First-principles data

[r2SCAN+rVV10] t-ZrO2 (110) slab in vacuum (P42/nmc, 6 cation layers), indexing cell 3.6 Å × 3.6 Å × 5.2 Å, NH3 uptake of 1 per 26 Å² per side (remark: not checked against measurements; it may have no barrier to the lower form; sensitive to the arrangement of H; only metastable): unsigned vacuum potential jump ΔV_vac between opposite faces = 0.05 eV, IP − IP_bare (each from the bulk valence band edge and averaged over both faces) = -1.39 eV
[r2SCAN+rVV10] a free-standing (110) film of 6 cation layers cut from tetragonal (P42/nmc) Hf0.5Zr0.5O2, indexed on a 3.6 × 3.6 × 5.2 Å cell, Hf and Zr in alternate planes, with 2 × (O replaced by NH) on each face per 26 Å² cell (remark: not checked against measurements; it may have no barrier to the lower form; sensitive to the arrangement of H; only metastable): unsigned vacuum potential jump ΔV_vac between opposite faces = 0.01 eV, IP − IP_bare (each from the bulk valence band edge and averaged over both faces) = -2.09 eV
[r2SCAN on r2SCAN+rVV10 geometries] free-standing HfO2 slab (parent phase: monoclinic P21/c, orientation: (-101), cation layers: 8), H2O coverage of 1 per 35 Å² on each side (remark: not checked against measurements; sensitive to the arrangement of H): unsigned vacuum potential jump ΔV_vac between opposite faces = 0.01 eV